Simulation summary

* FrV₃O₆(TeO₃)₂ (P6₃): r2SCAN ion-clamped dielectric constant 4.58, lowest optical phonon frequency at Γ 44 cm^-1, max. Gamma-point phonon frequency (incl. LO/TO splitting) 963 cm^-1, mean polar phonon frequency 149 cm^-1
* HgCdS2 (Ibam): r²SCAN, of the electrons alone, at long wavelengths refractive index anisotropy (Δn) 0.475, index of refraction (n) 2.512
* ThCoSi2 (Cmcm): r2SCAN width of the photon-energy range with indefinite permittivity 0.00 eV, chroma 3, L* colour parameter 75, a* value 0.00, CIELAB yellow-blue coordinate b* 3, minimum principal-axis plasma energy ħω_p,min 2.52 eV
* KSnSb (R3̄m): r²SCAN with spin-orbit coupling E_inv (r2SCAN, negative for inverted bands) 0.63 eV